r²SCAN predicts that MgZnNiO3 [P3m1] has a density of 5.81 g/cm³, an energy above competing phases of 53 meV/atom and a cohesive energy of 4.61 eV/atom.
r²SCAN predicts that orthorhombic GaAsO₄ [Cmmm] (temperature: 300) has a lattice thermal conductivity along c at 300 K by the Boltzmann equation in r2SCAN of 41.05 W/(m K).
r2SCAN+U predicts that triclinic MgMnB₂O₅ [P-1] has a shear modulus of 52 GPa and a Young's modulus of 138 GPa.
r²SCAN predicts that rhombohedral ZnPtO₃ [R3c] has a net moment of 0.00 μB per atom.
r²SCAN predicts that Sr2La3Nb3O14 [P21] has a density of 5.68 g/cm³, an energy above competing phases of 22 meV/atom and a cohesive energy of 6.74 eV/atom.
r²SCAN predicts that VW4 [R-3m] has a net moment of 0.00 μB per atom.
HSE06 gives rhombohedral LaZn₃AlTi₃O₁₂ [R-3] a volume of 10.2 Å³ per atom.
HSE06 gives BiScO3 [Pna21] a net moment of 0.00 μB per atom.